{"compound": "W(CO)6 on an otherwise clean Ru(0001) surface", "system": "molecular adsorbate, areal density 0.99 nm⁻²", "method": "r2SCAN+rVV10", "remark": "at best metastable, as a reacted form is lower in r2SCAN+rVV10", "shortest adsorbate–surface W–Ru distance [Å]": 2.71, "shortest adsorbate–surface C–Ru distance [Å]": 1.99, "shortest adsorbate–surface O–Ru distance [Å]": 2.17, "largest Δr(W–C) upon adsorption [Å]": 0.350, "largest Δr(C–O) upon adsorption [Å]": 0.112}